First-principles data

Calculations on Ti3Te (space group Pm-3n) with DFT (r2SCAN) yield a lattice constant a of 5.181 Å.

With hybrid DFT (HSE06), we obtain for ordered Sn1.5Ge1.5N4 (space group Imm2, orthorhombic) a lattice constant a of 6.075 Å, a lattice constant b of 6.131 Å, a lattice constant c of 8.602 Å, a density of 7.111 g/cm³, a mean distance to the nearest neighbour of 1.986 Å and a mean distance from Ge to its 4 nearest neighbours of 1.990 Å.

With DFT (r2SCAN), we obtain for Hg replacing Al (next to 2 Al and 6 Cu) in Al3Cu7Ca2 (space group P2/m, monoclinic) (substitution level 1/6) a lattice constant a of 5.268 Å, a lattice constant b of 4.091 Å, a lattice constant c of 8.906 Å, a mean distance from the doped site to its 8 nearest neighbours of 2.709 Å and a change in volume per atom of 1.747 %.

With DFT (PBEsol), we obtain for Ta replacing vanadium (next to 12 Co) in Co7V3 (space group C2/m, monoclinic) (substitution level 1/9) a lattice constant a of 12.74 Å, a lattice constant b of 3.507 Å, a lattice constant c of 4.948 Å, a mean distance from the doped site to its 12 nearest neighbours of 2.533 Å and a change in volume per atom of 1.502 %.

Calculations on Sn replacing Ga in GaAu2BaGe (space group Cmme, orthorhombic) (substitution level 1/6) with DFT (r2SCAN) yield a lattice constant a of 6.568 Å, a lattice constant b of 6.536 Å, a lattice constant c of 10.70 Å, a mean distance from the doped site to its 4 nearest neighbours of 2.768 Å and a change in volume per atom of 1.233 %.

With DFT (PBEsol), we obtain for Rh2Ca2Sb (space group C2/c, monoclinic) a lattice constant a of 9.859 Å, a lattice constant b of 5.651 Å, a lattice constant c of 7.885 Å, a density of 6.327 g/cm³, a mean distance to the nearest neighbour of 2.773 Å and a β of the conventional cell of 103.0 °.

Calculations on NiAgIn2 (space group Imm2) with DFT (r2SCAN) yield a lattice constant a of 2.923 Å, a lattice constant b of 4.314 Å, a lattice constant c of 11.95 Å, a density of 8.732 g/cm³, a mean distance to the nearest neighbour of 2.666 Å and a shortest distance between two atoms of 2.618 Å.

Calculations on Zr replacing Ca in scheelite-type MoCaO4 (space group I4_1/a, tetragonal) (substitution level 1/4) with DFT (r2SCAN) yield a lattice constant a of 5.141 Å, a lattice constant c of 11.13 Å, a mean distance from the doped site to its 8 nearest neighbours of 2.233 Å and a change in volume per atom of -5.382 %.